orthorhombic intermetallic Ru$_3$IrGa$_4$ (space group Pmmm)
functional: DFT (r2SCAN)
V$_{zz}$ at the Ir nucleus: 8.45 ×10²¹ V/m²
quadrupole asymmetry parameter for iridium: 0.21
magnitude of e²qQ/h at the Ir site: 167 MHz
position of the highest-frequency peak in the iridium NQR spectrum: 84.0 MHz

GaAl2As3 (space group Cc)
functional: DFT (r2SCAN)
rms vibrational amplitude of gallium along a single axis at T = 0 K: 0.043 Å
rms vibrational amplitude of aluminum along a single axis at T = 0 K: 0.051 Å
rms vibrational amplitude of arsenic along a single axis at T = 0 K: 0.040 Å